Within hybrid DFT (HSE06), tetragonal calcium titanium oxide (Ca2TiO4) [No. 91] (+1.5% [001] uniaxial strain) is found to have a calculated band-gap energy of 4.92 eV.